Computed values

When Au11Pt4Ba3(11-20) surface (No. 189) is calculated with r2SCAN, the surface energy is 1.01 J/m^2.

We ran r2SCAN+rVV10 on MgLiNaSiTe4(10-1) surface (No. 7) and found that its surface energy is 0.37 J/m^2.

When the (012) surface of Cs2AgVTe4 (Fddd) is calculated with r2SCAN+rVV10, the surface energy is 0.24 J/m^2.

We ran r2SCAN on Cd2MgCaS4(210) surface (No. 7) and found that its surface energy is 0.50 J/m^2.

When SnNiZr(10-11) surface (No. 189) (no spin) is calculated with r2SCAN, the surface energy is 1.52 J/m^2.

When RuV3Si8(001) surface (No. 123) is calculated with LDA, the surface energy is 2.42 J/m^2.

We ran r2SCAN on BeTa3B5(10-12) surface (No. 155) and found that its surface energy is 2.45 J/m^2.

We ran r2SCAN on the (021) surface of Mn2Os3Si (Cmcm) and found that its surface energy is 3.07 J/m^2.

When TaBiCaSrO6(011) surface (No. 4) is calculated with r2SCAN, the surface energy is 0.74 J/m^2.

When the (010) surface of Cd15PdTe15 (Pmn21) is calculated with r2SCAN, the surface energy is 0.23 J/m^2.

We ran r2SCAN on OsRe3V3Ge(10-11) surface (No. 166) and found that its surface energy is 2.86 J/m^2.

When the (0001) surface of Y3O4 (R-3m) is calculated with r2SCAN+rVV10, the surface energy is 0.77 J/m^2.